Calculated properties

gaseous Re(OH)4, name: tetrahydroxorhenium | ωB97M-V//ωB97X-D3(BJ) | electronic energy of the quartet relative to the doublet: 0.30 eV
amorphous InGaZnO4 of low density (5.53 g/cm³), O atom (bonded to 1 In, 1 Ga and 2 Zn; 2.55 Å from the defect) at an O vacancy (charge +2; the missing O was bonded to 2 In, 1 Ga and 1 Zn; nearest metals Zn at 2.2 Å, In at 2.5 Å, In at 2.6 Å, Ga at 3.0 Å and Ga at 3.3 Å) | DFT-r2SCAN (remark: not checked against measurements; a learned potential made the glass; includes a lasting rearrangement of the glass; without the cell's charged background, about 0.2 eV higher per unit of positive charge; with the core hole its sign may differ) | initial-state O 1s binding-energy shift (relative to its element's mean in the defect-free film): 0.20 eV | initial-state O 1s binding-energy shift (relative to the same atom without the defect): 0.13 eV
H/Si(111), coverage 5.2 H nm⁻², adsorbed on the clean 2×2 adatom/rest-atom reconstruction, removal of one surface atom as SiH(g), cell area 1.53 nm² | RPBE//r2SCAN+rVV10 (remark: not checked against measurements; a rebuilt layer, which a real surface needn't reach; an upper bound) | removal energy (at the easiest site found, with any ligands taken from the surface): 4.47 eV
dissociative electron capture by gaseous C2F5Cl to form atomic fluorine and CF2ClCF2⁻ (a loose cluster of fragments), parent molecule: chloropentafluoroethane | ωB97M-V//ωB97X-D3(BJ) (remark: not checked against measurements) | thermochemical threshold energy at 0 K: 2.85 eV
amorphous Ga-Zn-O with Ga:Zn = 1:2, O atom (bonded to 4 Zn; 3.19 Å from the defect) at interstitial H (charge +1; as a hydroxyl; nearest metals Zn at 2.5 Å, Zn at 2.7 Å, Zn at 2.8 Å, Ga at 2.8 Å and Ga at 3.1 Å) | DFT-r2SCAN (remark: not checked against measurements; a learned potential made the glass; includes a lasting rearrangement of the glass; without the cell's charged background, about 0.2 eV higher per unit of positive charge; with the core hole its sign may differ) | initial-state O 1s binding-energy shift (relative to its element's mean in the defect-free film): 0.17 eV | initial-state O 1s binding-energy shift (relative to the same atom without the defect): 0.19 eV
the reaction Al(CH3)* + H* → Al* + CH4* on Co(0001) | harmonic transition-state theory on rev-vdW-DF2 (remark: this method missed its lab check on barriers) | log10 of the forward rate constant in s⁻¹ (200 °C, per site at unit coverages): -7.8 | log10 of the forward rate constant in s⁻¹ (300 °C, per site at unit coverages): -4.3 | log10 of the forward rate constant in s⁻¹ (400 °C, per site at unit coverages): -1.7 | log10 of the backward rate constant in s⁻¹ (300 °C, per site at unit coverages): 1.1
Ca3Tl5 (Cmcm), structure optimized with r2SCAN, axes chosen so that c > a > b | PBEsol + Boltzmann transport with a constant mean free path (remark: not checked against measurements) | transverse orbital magnetoresistance Δρ/ρ (averaged over three axes, with field times mean free path at 100 T nm): 4.9 % | transverse orbital magnetoresistance Δρ/ρ (averaged over three axes, with field times mean free path at 1000 T nm): 81 % | longitudinal orbital magnetoresistance Δρ/ρ (averaged over three axes, with field times mean free path at 100 T nm): 2.4 % | longitudinal orbital magnetoresistance Δρ/ρ (averaged over three axes, with field times mean free path at 1000 T nm): 30 %
alpha-quartz SiO2, Ga-C pair (Ga_Si–C_Si), charge 0, C1 symmetry, local vibrational mode: the 2nd highest of 2 | DFT-r2SCAN (remark: its lab check passed, but had no case like this) | isotope shift of the harmonic wavenumber (¹³C in place of ¹²C at the defect's C): -33.3 cm-1 | isotope shift of the harmonic wavenumber (¹⁸O in place of ¹⁶O at an O 1.30 Å from the defect's C): -13.1 cm-1
monoclinic HfO2 (P2_1/c), Li substitutional on Hf (Li_Hf), N↑ − N↓ equivalent to 0 μB at q = -1 and 1 μB at q = -2, higher-lying local minimum at q = -2 | HISS (remark: one charge is never the lowest (negative U); one vibration describes it poorly; from an extrapolated curve; such barriers missed their lab check, and real ones can be far lower) | classical capture barrier from the configuration-coordinate curves (electron capture at charge -1): 0.05 eV | Marcus capture barrier (electron capture at charge -1): 0.00 eV
amorphous phase of In-Ga-Zn-O with 2:1:3 cation stoichiometry, Zn atom (bonded to 4 O; to 5 O without the defect; 2.11 Å from the defect) at an O vacancy (charge +2; the missing O was bonded to 1 In, 1 Ga and 2 Zn; nearest metals Zn at 2.1 Å, Zn at 2.1 Å, In at 2.4 Å, Ga at 2.6 Å and In at 3.0 Å) | DFT-r2SCAN (remark: not checked against measurements; a learned potential made the glass; without the cell's charged background, about 0.2 eV higher per unit of positive charge; with the core hole its sign may differ) | initial-state Zn 1s binding-energy shift (relative to its element's mean in the defect-free film): 0.55 eV | initial-state Zn 1s binding-energy shift (relative to the same atom without the defect): 0.47 eV
W (Im-3m), pure shear stress on the (110) plane in the [1-10] direction | DFT-r2SCAN | strain energy (at 17.5% shear strain): 228.7 meV/atom | strain energy (at 19.2% shear strain): 264.3 meV/atom | strain energy (at 21% shear strain): 298.9 meV/atom
amorphous phase of In-Ga-Zn-O with 5:1:3 cation stoichiometry, Ga atom (bonded to 4 O; 3.43 Å from the defect) at interstitial H (charge -1; as H on metal; nearest metals In at 2.0 Å, In at 2.1 Å, In at 2.3 Å, Zn at 2.8 Å and Ga at 3.4 Å) | HSE06 on r2SCAN geometries (remark: such values missed their lab check; a learned potential made the glass; usually not the lowest form at this charge; the sign means little, as η is near 1) | quadrupole coupling C_Q of ⁷¹Ga: 11.0 MHz
ZnEt2 adsorbed on bare Cu2O(111), associative (non-dissociative) adsorption at 0.81 nm⁻² | r2SCAN+rVV10 (remark: at best metastable, as a reacted form is lower in r2SCAN+rVV10) | deformation energy of the surface: 0.67 eV | deformation energy of the adsorbate: 1.26 eV | interaction energy of the deformed adsorbate and surface: -3.91 eV | nonlocal dispersion term of the adsorption energy: -0.54 eV
amorphous Ta2O5 surface bearing 4.7 OH groups per nm², reaction O-H* + MoCl5 → O-MoCl4* + HCl at a full inhibitor layer of acetylacetone (enol) (bound by Hacac + OH* → C5H7O2* + H2O; 3.1 per nm²), less one molecule per cell,, lateral cell area 1.27 nm², under 10 Pa of gas | transition-state theory on rev-vdW-DF2//r2SCAN+rVV10 (remark: not checked against measurements; one patch of a glass that a learned potential made; the slab has a lower form; with estimated vibrations) | Arrhenius activation energy of the reaction from the adsorbed state (400 °C): 0.62 eV | log10 of the rate constant of the reaction from the adsorbed state in s⁻¹ (400 °C): 8.6 | log10 of the reverse rate constant in s⁻¹ (400 °C): 6.6 | log10 of the reaction probability per collision (400 °C): -0.2
amorphous In-Ga-Zn oxide (In:Ga:Zn = 2:1:1), Zn atom (bonded to 4 O; 3.89 Å from the defect) at an O vacancy (charge +2; the missing O was bonded to 3 In and 1 Zn; nearest metals In at 2.1 Å, In at 2.4 Å, Zn at 2.5 Å, In at 2.8 Å and Zn at 3.1 Å) | LAK on r2SCAN geometries (remark: such values missed their lab check; a learned potential made the glass; includes a lasting rearrangement of the glass; the sign means little, as η is near 1) | quadrupole coupling C_Q of ⁶⁷Zn: -41.6 MHz
Si2N2O on (001) silicon, Si dangling bond (backed by three Si, a centre of the Pb family) near the interface, 0.8 Å into the Si from interface 1, total charge 0, reaction: Si• + HF → Si-F + H | HISS + transition-state theory with a kT/h prefactor (remark: one path at one site in one model; the released atom ends up bonded, not free; an end point may not be fully relaxed; not checked against measurements) | log10 of the zero-point-corrected reverse rate per second (at 125 °C): -12.7 | log10 of the zero-point-corrected reverse rate per second (at 400 °C): -2.0
HCl on the hydroxylated (0001) surface of hexagonal La2O3 carrying 10.0 OH groups per nm², associative (non-dissociative) adsorption at 0.83 nm⁻² | r2SCAN+rVV10 (remark: not checked against measurements; one of several forms of this termination; the surface is metastable, as it has a lower form; at best metastable, as a reacted form is lower in r2SCAN+rVV10) | adsorption energy (negative if bound): -0.19 eV
yttrium-doped ZrO2 in the polar Pca2_1 phase, Y on 18.8% of cation sites with compensating V_O on 4.69% of O sites, fully relaxed, one Zr26Y6O61 special quasirandom structure (SQS), single-domain, x_1 along the long axis and x_3 along P, with P referenced to fluorite | r2SCAN+rVV10 (remark: not checked against measurements; the polar phase is strongly distorted; a more distorted form of the stress-free polar phase is lower) | elastic constant C11: 307 GPa | elastic constant C22: 378 GPa | elastic constant C33: 380 GPa | elastic constant C23: 132 GPa | elastic constant C13: 100 GPa | elastic constant C12: 126 GPa
gas-phase reaction e + HSCH2CH2SH → HSCH2CH2S + H⁺ + 2e, parent molecule: 1,2-ethanedithiol | ωB97M-V//ωB97X-D3(BJ) (remark: not checked against measurements) | thermochemical threshold energy at 0 K: 17.14 eV
4H-SiC (P63mc), Fe on Si's site, 4H polytype, hexagonal (h) Si site, neutral, 1e20 defects/cm³, 300 K, relaxation-time approximation | HSE06 (partly with r2SCAN force constants) + T-matrix and Boltzmann transport (remark: the same calculation in r2SCAN missed its lab check; from a small supercell, whose images affect the defect strongly) | phonon frequency (below which 50% of the heat is carried): 3.5 THz | phonon mean free path (below which 50% of the heat is carried): 1200 nm
first intermediate in the aqueous cleavage of the Si-Si bond of SiH(OSiH3)2-SiH3 (a cluster model of silicon's native oxide) by HF, 3 further explicit waters, etchant at 1 mol/L, associative path; at this point: adduct | B3LYP-D4/C-PCM | Si-Si distance (bond to the leaving group): 2.356 Å | Si-F distance (new bond): 1.762 Å | angle between the new bond and the bond to the leaving group: 88 degrees
zinc-blende GeSi (F-43m), Al on Ge's site, ordered model, charge -1, no free-carrier scattering, 1e20 defects/cm³ | HSE06 (partly with r2SCAN force constants) + T-matrix and Boltzmann transport (remark: the same calculation in r2SCAN missed its lab check on dopants that give free carriers; the real, disordered material conducts heat much less well) | lattice thermal conductivity at 200 K: 128 W/(m K) | lattice thermal conductivity at 400 K: 70.6 W/(m K) | lattice thermal conductivity at 600 K: 49.7 W/(m K)
beta-Si3N4 (P63/m), Ga on Si's site, charge 0, spin 1/2, about Cs symmetry, nucleus: Si with 4 N at 1.69 to 1.75 Å, 4.45 Å from the atom with the most spin, mean of 2 alike | DFT-HSE06 (remark: the isotropic part lacks core polarization) | isotropic ²⁹Si hyperfine coupling a: 1.28 MHz | axial ²⁹Si hyperfine coupling b (A∥ = a + 2b): -0.13 MHz
amorphous Al3O3N, reaction Al-N + H2O → Al-OH + H-N of one molecule with one Al-N bond, at one 1.82 Å bond picked as typical, with the attacked Al bonded to 2 O and 2 N, and the leaving N to 4 Al at angles of 106°, 115° and 127° to the bond | PBE0-D3(BJ) on r2SCAN+rVV10 geometries (remark: a learned potential made the glass; the attacked bond doesn't fully break) | calculated gap of the cell at Γ (at the transition state): 5.69 eV | calculated gap of the cell at Γ (in the product): 5.59 eV
SiI2 adsorbed on the (131) surface of C54-phase TiSi2 with mixed Si/Ti termination (lattice parameters a < b < c) | rev-vdW-DF2 (remark: this method missed its lab check; some starts fell apart, so it may be short-lived) | adsorption energy (negative if bound): -3.09 eV | formation energy (against HI(g), SiH4(g) and H2(g)): -3.18 eV
clean Si(001)-2×1 with a single P atom immediately beneath the site, reaction AsH3(g) → AsH2* + H* (dissociative adsorption) at the two atoms of one dimer (bare Si and bare Si), surface supercell of 2.36 nm² | RPBE//r2SCAN+rVV10 (remark: r2SCAN+rVV10 missed its lab check on barriers; a lower path may exist; the adsorbed state is at another site) | activation barrier (from the adsorbed state): 0.58 eV
aqueous conversion of [Hf(C2H5NO2)(OH)2(H2O)3]²⁺ (distorted pentagonal bipyramidal, singlet, ligand bound by 2 carboxyl O, protonated at amine N) to [Hf(C2H5NO2)(OH)2(H2O)3]²⁺ (octahedral, singlet, ligand bound by 1 carboxyl O, protonated at amine N), ligand, in any protonation state: glycinate | r2SCAN-D4/SMD//B3LYP-D4 with no outer waters (remark: not checked against measurements) | standard Gibbs energy change at 25 °C: -5.8 kJ/mol
interstitial H in amorphous In-Ga-Zn oxide (In:Ga:Zn = 4:2:3), mean over sites | HSE06 + transition-state theory with r2SCAN prefactors (remark: a learned potential made the glass; not checked against measurements) | log10 of the lowest-barrier hop's rate per second (charge +1, the proton moves to another O, at 100 °C): 5.1 | log10 of the lowest-barrier hop's rate per second (charge +1, the proton moves to another O, at 250 °C): 7.3 | log10 of the lowest-barrier hop's rate per second (charge +1, the proton moves to another O, at 400 °C): 8.6
hydroxylated α-Al2O3(0001) surface with 15.3 bridging OH groups per nm², C atom (bonded to 3 H and Al; one of 2 alike) of intact adsorbed AlMe2Cl, at a coverage of 0.73/nm² | HSE06 ΔSCF on r2SCAN+rVV10 geometries (remark: not checked against measurements) | core-level C 1s binding-energy shift (relative to C bonded to 3 H and Al in gaseous AlMe2Cl): -2.56 eV
first transition state in the aqueous oxidation of the Si-Si bond of Si(OH)3-SiH3 (a cluster model of silicon) by peracetic acid with HF, 3 further explicit waters, etchant at 1 mol/L, its parts already together, multistep oxidation; at this point: Si-O forms and 2 H transfers | ωB97M-V/SMD//B3LYP-D4 | Si-Si Wiberg bond order (bond to the leaving group): 0.89 | intrinsic atomic orbital charge on the central Si: 1.51 e | intrinsic atomic orbital charge on the leaving Si: 0.29 e | Si-O Wiberg bond order (forming bond): 0.27
bare TiN(100), MoF6 adsorbed on a full inhibitor layer of butanethiol (bound by BuSH → C4H9S* + ½ H2; 5.6 per nm²), less one molecule per cell,, 1.78 nm² cell, gas at 10 Pa | transition-state theory on optB88-vdW//r2SCAN+rVV10 (remark: not checked against measurements; it binds more strongly between the inhibitors; the adsorbed precursor is ionized, so this holds only at about one per cell; the reference layer relaxed to a lower form; with estimated vibrations) | log10 of the equilibrium fractional coverage by the intact molecule, ignoring reactions (400 °C): -3.9
interstitial H in amorphous In-Zn oxide (In:Zn = 1:2), mean over sites | DFT-HSE06 (remark: a learned potential made the glass; not checked against measurements) | lowest single-hop barrier (charge +1, the proton moves to another O): 0.80 eV